crystal, space group, method, theoretical E_onset − Eg [eV], photon energy hν at the 10 per micron onset of direct absorption [eV], direct optical absorption coefficient α at λ = 589 nm [per μm], ideal PCE at 0.5 μm absorber thickness (direct transitions only) [%]
ordered AgInTe1.5S0.5, No. 5, r2SCAN+rVV10 shifted to the HSE06 gap, 0.12, 2.20, 8.4, 29.3